When an O atom (bonded to 2 In and 1 Ga; 3.63 Å from the defect) at an O vacancy holding two H (charge 0; as two H on metals; the missing O was bonded to 3 In and 1 Ga; nearest metals Ga at 2.1 Å, In at 2.2 Å, In at 2.2 Å, In at 2.3 Å and In at 3.6 Å) in a-In-Ga-O (cation ratio In:Ga = 3:1) is calculated with DFT-r2SCAN (remark: such values missed their lab check; a learned potential made the glass), the ¹⁷O quadrupole coupling constant (C_Q) is 4.51 MHz and the quadrupolar asymmetry is 0.15.
We ran transition-state theory on r2SCAN+rVV10 on the reaction Si-C + CH3OH → Si-OCH3 + H-C of one molecule with one Si-C bond in amorphous silicon oxycarbide with 9% C and no H (modelled as Si42C10O64) (at one 1.97 Å bond picked for a low product, with the attacked Si bonded to 3 O and 1 C, and the leaving C to 4 Si at angles of 100°, 110° and 111° to the bond) (remark: not checked against measurements; the glass is a bond-switching model; other bonds change too; the highest of 3 saddles; the H passes by way of another atom; a higher saddle may lie on the way; no tunnelling or back reaction) and found that its log10 prefactor (s⁻¹, incl. ZPE term, 900 °C) is 12.3.
We ran DFT-r2SCAN on Cl diffusion in fcc Cu (bulk) (remark: this method missed its lab check) and found that its energy penalty for substitutional occupancy by Cl relative to its most stable state there is 0.00 eV and its excess energy of the Cl_Cu–V_Cu defect complex over the most favorable Cl state there is 0.28 eV.
When the gas-phase reaction Mo(MeCp)(CO)(NO) + SiH3NHSiH3 → MoH(N(SiH3)2)(MeCp)(CO)(NO) (second reactant: a molecular model of an imide bridge; surface modeled: silicon nitride) is calculated with PBE0-D3(BJ)//ωB97X-D3(BJ) (remark: not checked against measurements; the path may end in a higher isomer of the product), the ΔH_rxn at 298 K is -90.4 kJ mol⁻¹.
We ran DFT-HSE06 on HfO2:(La,F) in the polar Pca2₁ phase, 12.5% cation-site La and 6.25% anion-site F (stress-free, one quasi-random Hf28La4O60F4 cell, single domain, axis 1 the long one and 3 along the polarization as counted from fluorite) (remark: not checked against measurements) and found that its piezoelectric stress constant e33 is -1.14 C m⁻², its piezoelectric stress constant e31 is -2.05 C m⁻², its piezoelectric stress constant e32 is -1.21 C m⁻², its piezoelectric stress constant e15 is -0.34 C m⁻² and its piezoelectric stress constant e24 is 0.45 C m⁻².
When AlP (F-43m) with Be on 6.25% of the Al sites (1.5×10²¹ cm⁻³) (periodic array of neutral dopants, at the undoped r2SCAN lattice, no spin-orbit coupling) is calculated with LAK on r2SCAN geometries (remark: the same calculation in HSE06 missed its lab check), the theoretical Δ(E_C − E_V) of the pristine host with the same density p of jellium-compensated holes is 0.050 eV, the optical effective mass of the undoped host with the same number of holes in a jellium background is 0.698 m_0 and the unscreened Drude plasma frequency of the pure host with equivalent jellium-compensated hole doping is 1.73 eV.
We ran DFT-HSE06 on Zr on La's site in hexagonal La2O3 (P-3m1) (charge 0, spin 1/2, about Cs symmetry, nucleus: O with 1 Zr at 2.17 Å and 3 La at 2.47 to 2.59 Å, 2.17 Å from the atom with the most spin) (remark: this charge is never the stable one) and found that its smallest-magnitude principal value of the ¹⁷O hyperfine tensor is -10.6 MHz, its principal component of A(¹⁷O) with the second-largest magnitude is -10.7 MHz, its ¹⁷O A-tensor eigenvalue of largest magnitude is -15.4 MHz and its core-polarization contribution to the ¹⁷O isotropic hyperfine coupling constant is 0.61 MHz.
When the reaction CH2CHCH2* → CH2CCH2* + H* on Pt(111) is calculated with rev-vdW-DF2 (remark: not checked against measurements), the ΔE_r (each adsorbed species calculated separately) is 0.20 eV.
When a shorted metal-ferroelectric-metal structure of Pca2_1 Hf0.5Zr0.5O2(001) with Ta-terminated TaN(111) as top and bottom electrodes (8 cation planes thick, ordered alloy, rock-salt TaN strained to fit the film, abrupt single-domain model, polarization counted from cubic fluorite, with 1/2 O added for each outermost cation at its top interface, polarized toward the top interface) is calculated with PBEsol with a finer k-mesh on r2SCAN+rVV10 geometries (remark: not checked against measurements; an electrode reconstructed; an electrode reconstructed in the reference capacitor; includes any change in the interface's reconstruction), the ΔE vs. stoichiometric interface (ref. O2, 0 K, no correction) is -4.48 eV per O added.
When Nb on Al's site in ScAl7N8 (Cm) (an ordered alloy, on the 2a site with 4 N neighbours at a mean 1.91 Å) is calculated with r2SCAN with HSE06 band edges (remark: such peaks were too low in GaN), the photoluminescence peak energy for radiative recombination of a valence-band hole with the defect in charge state +1 is 2.19 eV.
When an ordered monolayer of the thiol C6H5F9S (R-SH → RS* + ½ H2, R = 1H,1H,2H,2H-perfluorohexyl) on bare Ir(111) (2.62 molecules per nm², 1 per cell) is calculated with rev-vdW-DF2 (remark: not checked against measurements; a thicker slab probably binds a little more strongly), the grafting energy per molecule from the vapour onto the ungrafted surface (favourable when negative) is -2.24 eV and the grafting energy per unit area from the vapour onto the ungrafted surface (negative = favourable) is -5.9 eV/nm².
We ran PBEsol on HSE06 geometries on a Na_Al center in wurtzite aluminum nitride (charge +2, spin 1, about C3v symmetry, nucleus: Na with 4 N at 2.21 to 2.28 Å, part of the defect, 2.21 Å from the atom with the most spin) (remark: the ground state is unsure; may be spin-contaminated) and found that its sodium-23 electric quadrupole coupling constant eQV_zz/h is 0.68 MHz and its Voronoi spin population of the atom is 0.060 electrons.
We ran optB88-vdW//rev-vdW-DF2 on HCO adsorbed on Mo(110) precovered with 2.9 (CH3)3CN per nm² (1.75 nm² cell) (remark: the same calculation in rev-vdW-DF2 missed its lab check on clean surfaces) and found that its formation energy (gas-phase references: CH4, H2O, H2) is 0.49 eV.
We ran ωB97M-V/C-PCM//B3LYP-D4 on aqueous-phase Si–N bond scission in the SiCN cluster model Si(CH3)2(NH2)-NHSiH3 by HF in the presence of H3PO4 (3 further explicit waters, etchant at 1 mol/L, its parts already together, associative path) (remark: this method missed its lab check; the change with temperature is unreliable; ωB97M-V's Si-N barriers are far below those from measured etch rates) and found that its log10 of the Eyring rate constant per bond (s⁻¹) at 80 °C and 1 M preassociated etchant is 8.2 and its log10 of the Eyring rate constant per bond (s⁻¹) at 160 °C and 1 M preassociated etchant is 7.6.
When a neutral Sb atom on N's site in clean InN(0001)-2×2 with In adatoms (1.30 nm² cell) is calculated with HSE06-D3(BJ)//r2SCAN+rVV10 (remark: r2SCAN+rVV10 missed its lab check; includes a rearrangement of the surface; its electronic state is in doubt), the segregation energy, 6th atomic layer → 2nd atomic layer (negative = favourable) is -1.99 eV.
We ran DFT-PBEsol on anatase TiO2 with 1 W for Ti and 2 N for O in 16 formula units (lowest arrangement found, stress-free, space group Pm, the ideal anatase cell's axes a ≤ b, single domain at 0 K and fixed strain) (remark: the same calculation in r2SCAN+rVV10 missed its lab check) and found that its secant permittivity along b between ±1 MV/cm is 67.8, its polarisation response to a 1 MV/cm field along b, in the less polarisable sense is 5.86 μC/cm², its stored energy density U under an electric field of 1 MV/cm in the less polarizable sense along b is 2.90 J/cm³, its induced polarisation along the b axis at 1 MV/cm (softer polarity) is 5.96 μC/cm² and its volumetric capacitive energy density at 1 MV cm⁻¹ along b, for the field sign giving the larger induced polarization is 2.96 J/cm³.